DFT results

Cd₂HgS₃ (space group P6₃mc), neutral sulfur on the mercury site, 36-atom cell, from the pure elements / DFT (PBEsol) / defect formation enthalpy ΔH_f 1.93 eV
Na₂S₂O₇ (space group P1̄), neutral oxygen vacancy (site 7 of 7), 44-atom cell, from the pure elements / DFT-LDA (remark: doubtful: it includes the strain energy of another functional's geometry) / defect formation enthalpy ΔH_f 2.71 eV
Ag₂HgBr₄ (space group I4̄2m), neutral silver vacancy, 35-atom cell, from the pure elements / r²SCAN+D4 (remark: doubtful: it includes the strain energy of another functional's geometry) / defect formation enthalpy ΔH_f 1.23 eV
Hg₃Zn₃S₄Se₂ (space group Pmm2), neutral sulfur on the selenium site (next to 4 Hg), 24-atom cell, from the pure elements / PET-OMAD-S (machine-learned potential) / defect formation enthalpy ΔH_f -0.04 eV
Sb4Te2Se (space group C2/m), neutral Sb vacancy (site 4 of 4), 42-atom cell, from the pure elements / rVV10 / defect formation enthalpy ΔH_f 1.53 eV
PdAg₁₅ (space group P6̄m2), neutral palladium interstitial, 32-atom cell, Ag-rich / MACE-MPA-0 (machine-learned potential) / defect formation enthalpy ΔH_f 3.27 eV
Fe₅Co₆Si (space group Immm), neutral iron vacancy (site 2 of 3), 24-atom cell, from the pure elements / DFT (PBEsol) / defect formation enthalpy ΔH_f 1.52 eV
Y₇Rh₃ (space group P6₃mc), neutral yttrium vacancy (site 1 of 3), 40-atom cell, Y-rich / DFT (r2SCAN) / defect formation enthalpy ΔH_f 2.60 eV
CoAlSi (space group F-43m), neutral Co-on-Al antisite, 24-atom cell, from the pure elements / DFT (PBEsol) / defect formation enthalpy ΔH_f 0.49 eV
Zr₂B (space group R3m), neutral zirconium vacancy (site 1 of 4), 24-atom cell, Zr-rich / DFT (r2SCAN) / defect formation enthalpy ΔH_f 4.04 eV
Sc₂Ag₃ (space group I4/mmm), neutral interstitial nitrogen atom, 25-atom cell, Sc-rich / PET-OMAD-S (machine-learned potential) / defect formation enthalpy ΔH_f -1.90 eV
Sr₂RhPt₃Si₄ (space group P4̄m2), neutral rhodium interstitial, 30-atom cell, from the pure elements / DFT (r2SCAN) / defect formation enthalpy ΔH_f 1.92 eV